Q: What does DFT (PBEsol) give for PbMnTl4F12 (R-3m) (P = 6 GPa)?
A: The direction-averaged hole mass m_h (harmonic mean) is 1.648 mₑ and the highest spin moment of any atom is 2.628 Bohr magnetons.

Task: estimate the HSE06 hybrid DFT result for Cd2PbK2Te4 (C2/m) (uniaxial strain ∥ [100]: +1%).
Answer: theoretical band gap 1.75 eV

Q: What does EAM (force field) give for AlMg2 (Pnma) (remark: doubtful: it relaxed to a cell whose proportions differ from the given one's by over 8%)?
A: The bulk modulus K is 38 GPa.

Task: estimate the r2SCAN meta-GGA result for CaIr2In9 (P6/mmm).
Answer: electronic DOS in a window of about ±0.4 eV centered on the Fermi energy 0.280 states/eV per atom

Task: estimate the DFT (PBEsol) result for Cu2Fe (P2_1/m) (+4.5% [100]/[010] shear strain) (remark: not the ground state).
Answer: theoretical band gap 0.00 eV

Task: estimate the DFT (PBEsol) result for alpha-Ti3C2Si (P = 3 GPa).
Answer: electronic DOS in a window of about ±0.4 eV centered on the Fermi energy 0.299 states/eV per atom

Task: estimate the v2-sregTM result for Os3Ba2O8 (C2/m).
Answer: electronic DOS in a window of about ±0.4 eV centered on the Fermi energy 0.574 states/eV per atom

Task: estimate the SG4 result for Li5HF4 (R-3m).
Answer: cell volume per atom 8.1 Å3/atom